[ωB97X-D3(BJ)] the transition state of the gas-phase reaction Mo(N(CH3)2)4 + cyclo[NHSiH2NHSiH2] → Mo(NHSiH2NHSiH2N(CH3)2)(N(CH3)2)3, singlet path, step 1 of 2; second reactant: a molecular model of a silazane ring of two Si; surface modeled: silicon nitride: Mo-N distance (bond that the reaction breaks) = 2.05 Å, Mo-N Mayer bond order (bond that the reaction breaks) = 0.62, Si-N distance (bond that the reaction breaks) = 1.75 Å, Si-N Mayer bond order (bond that the reaction breaks) = 0.98, Mo-N distance (bond that the reaction forms) = 3.39 Å, Mo-N Mayer bond order (bond that the reaction forms) = 0.05
[ωB97X-D3(BJ)] transition state (TS) of the gas-phase silylation Mo(N(CH3)2)4 + SiH2Cl2 → Mo(N(CH3)2)3(SiHCl2) + HN(CH3)2, singlet path, step 1 of 2: Mo-N distance (bond that the reaction breaks) = 2.05 Å, Mo-N Mayer bond order (bond that the reaction breaks) = 0.64, H-Si distance (bond that the reaction breaks) = 1.92 Å, H-Si Mayer bond order (bond that the reaction breaks) = 0.75, Mo-Si distance (bond that the reaction forms) = 4.40 Å, Mo-Si Mayer bond order (bond that the reaction forms) = 0.03